Computed values

When rock-salt NaCl in Fm-3m, no. 225 is calculated with GGA-PBEsol, the low-frequency dielectric constant is 6.0. As measured, it has a static permittivity of 5.9 (halite, at 1 MHz).

When a neutral vacant copper site (VCu) in NiCu2Zn in P4/mmm, no. 123 (relative to the pure elements, supercell of 32 atoms) is calculated with SevenNet-0 (machine-learned potential), the formation energy E_f is 0.75 eV.

We ran GGA-PBEsol on the (010) surface of ZrTi2N3 in Immm, no. 71 (d_slab = 8.7 Å) and found that its workfunction is 2.67 eV.

We ran GGA-PBE on the (11-20) surface of trigonal LiNbO3 (d_slab = 5.2 Å) and found that its calculated band gap is 3.56 eV. Experiment gives bulk LiNbO3 (R3c) an optical gap of 3.8 eV (single crystal, approximate, absorption edge at 330 nm).

When a neutral vacant germanium site (VGe) (site 1 of 3) in Ge3Si11 in Cm, no. 8 (supercell of 56 atoms) is calculated with r²SCAN, the calculated energy of the lowest unoccupied state relative to the highest occupied state is 0.000 eV.

When NaCuHgI4 in P222, no. 16 is calculated with GGA-PBE, the average electron effective mass is 0.30 m₀.

We ran GGA-PBE on W3PdGe2Si3 in Fmm2 and found that its mean interatomic distance between palladium and its 10 nearest neighbouring atoms is 2.710 Å.

We ran r²SCAN on ordered TiNiSn0.5Si0.5 in Pmn21, no. 31 and found that its near-Fermi-level density of states (DOS, window half-width ≈ 0.4 eV) is 0.548 states/eV per atom.